Calculated properties

WC run on Sc3HfN4 (Pm-3m) (remark: doubtful: it includes the strain energy of another functional's geometry) finished: energy of mixing from HfN and ScN in the Fm-3m structure = -76.19 meV/atom
WC run on Hf3ScN4 (Pm-3m) (remark: doubtful: it includes the strain energy of another functional's geometry) finished: energy of mixing from HfN and ScN in the Fm-3m structure = -54.64 meV/atom